Computed values

| formula | space group | case | functional | remark | result |
|---|---|---|---|---|---|
| rhombohedral Tl<sub>2</sub>O<sub>6</sub>BrCl | R3m, #160 | - | BEEF-vdW | - | computed band gap 4.0 eV |
| monoclinic BaSrAg<sub>2</sub>Au<sub>2</sub>Sn<sub>2</sub>Se<sub>8</sub> | P2, #3 | - | LDA | - | hole mass (harmonic mean over directions) 0.404 m_e |
| tetragonal CoNiAu<sub>2</sub>Sn<sub>8</sub> | I4/mmm, #139 | - | vdW-DF3-opt1 | - | computed band gap 0.0 eV |
| BeCN2 | I-4m2 | (100) surface, 5.9 Å film | LDA | - | electron affinity 2.0 eV |
| cubic TiTcCoSn | F-43m, #216 | (110) surface plane, 4.3 Å thick layer | AM05 | - | computed band gap 0.0 eV |
| hexagonal Co<sub>5</sub>Ni | P-62m, #189 | - | PET-OMat-S (machine-learned potential) | - | formation energy 0.0 eV per atom |
| tetragonal Li<sub>8</sub>N<sub>2</sub>Te | I4<sub>1</sub>md, #109 | point defect Cl<sub>Te</sub>, 1 out of 4 | r2SCAN+D4 | - | net spin moment of the cell 1 μB; largest spin moment on one atom 0.051 μB |
| NpFe2Ge2 | I4/mmm | - | TM | - | magnetic moment 0.6 μB per atom |
| NaIn3 | Pm-3m | - | LDA | doubtful | density of states within about 0.4 eV of the Fermi level 0.399 states/eV per atom |
| rhombohedral Fe<sub>6</sub>Co | R-3, #148 | (11-20) surface plane, 5.2 Å thick layer | PBEsol+DMFT | - | largest lasting moment of a d shell in the paramagnet 2.519 μB; largest instantaneous moment of a d shell 2.746 μB |
| monoclinic HgZnS<sub>2</sub> | Cm, #8 | (010) surface plane, 7.9 Å thick layer | HISS | - | ionization energy 6.8 eV |
| hexagonal Hf<sub>4</sub>AuGeN<sub>2</sub> | P-6m2, #187 | (11-20) surface plane, 4.8 Å thick layer | HSE06 | doubtful: it includes the strain energy of another functional's geometry | surface energy 1.8 J/m² |
| tetragonal Au<sub>3</sub>AgIn<sub>5</sub> | I-4m2, #119 | - | r2SCAN | - | formation energy -0.3 eV per atom |
| triclinic MgGa<sub>2</sub>S<sub>2</sub>Se<sub>2</sub> | P1, #1 | - | PBEsol | - | volume 23 Å³ per atom |
| VWTaC3 | P3m1 | - | r2SCAN | - | formation energy -0.4 eV per atom |
| monoclinic MoSn<sub>3</sub>S<sub>4</sub>Te<sub>4</sub> | Cm, #8 | point defect Mo<sub>i</sub><sup>×</sup>, supercell of 24 atoms | r2SCAN+SOC | - | density of states within about 0.4 eV of the Fermi level 0.334 states/eV per atom |
| tetragonal Cd<sub>4</sub>S<sub>3</sub>Te | P-4m2, #115 | point defect Va<sub>Te</sub><sup>×</sup>, 32-atom supercell, referenced to the pure elements | PBEsol | - | formation energy 2.4 eV |
| tetragonal MgLa<sub>2</sub>Co<sub>2</sub> | P4/mbm, #127 | - | rVV10 | - | density of states within about 0.2 eV of the Fermi level 1.112 states/eV per atom |
| Cd3Ga2GeO8 | Cm | neutral O vacancy (site 7 of 8), 28-atom cell, from the pure elements | LDA | doubtful: it includes the strain energy of another functional's geometry | formation energy 5.1 eV |
| tetragonal TiNi<sub>8</sub> | I4/mmm, #139 | (100) surface plane, 3.7 Å thick layer | MEAM (force field) | - | surface energy 2.3 J/m² |
| monoclinic Pt<sub>3</sub>Ni<sub>7</sub> | C2/m, #12 | - | PBEsol | - | volume 12 Å³ per atom |
| tetragonal TiTaSb | I4/mmm, #139 | (100) surface plane, 4.0 Å thick layer | PBEsol+DMFT | - | largest lasting moment of a d shell in the paramagnet 0.364 μB; largest instantaneous moment of a d shell 1.678 μB; mass enhancement of the quasiparticles 1.210 |
| monoclinic Y<sub>4</sub>PdNi | C2/c, #15 | - | PBEsol | - | formation energy -0.4 eV per atom |
| tetragonal LaPtInGa<sub>2</sub> | P4/nmm, #129 | point defect Va<sub>La</sub><sup>×</sup>, supercell of 30 atoms | HSE06 | - | density of states within about 0.4 eV of the Fermi level 0.401 states/eV per atom |
| Ba2TlPCl2 | P-6m2 | (11-20) surface, 8.9 Å film | WC | - | computed smallest direct gap 0.491 eV |
| Ta<sub>2</sub>S | - | sheet | vdW-DF3-opt2 | - | work function 4.1 eV |
| orthorhombic zinc selenide | C222, #21 | - | r2SCAN | - | median energy of the optical transitions 5.034 eV |
| Sr2NbN3 | C2/c | Ir substituting for Nb, 1 in 4 | r2SCAN+D3(BJ)-ATM | - | substitution energy 5.6 eV |
| HfTiMoCo | F-43m | - | MACE-MPA-0 (machine-learned potential) | - | bulk modulus 158 GPa |
| tetragonal ZrTa<sub>3</sub>Nb<sub>4</sub> | P4/mmm, #123 | point defect Na<sub>Zr</sub>, 1 out of 4 | MACE-MPA-0 (machine-learned potential) | - | substitution energy 2.5 eV |
| Ti3Rh2In3 | P-62m | Nb substituting for Ti, 1 in 9 | vdW-DF-cx | doubtful: it includes the strain energy of another functional's geometry | substitution energy 0.8 eV |
| Hf2InN | R3m | neutral Hf-on-In antisite, 28-atom cell | HSE06 | - | density of states within about 0.4 eV of the Fermi level 0.327 states/eV per atom |